Computed values

Compound  Space group  Theory  net magnetic moment μ [Bohr magnetons per atom]
SrWON2  #7  r2SCANh  0.00